We ran PET-OMat-S (machine-learned potential) on a neutral Co vacancy in fluorite-type CoSi2 (Fm-3m) (24-atom cell, Si-rich) and found that its E_f is 1.0 eV.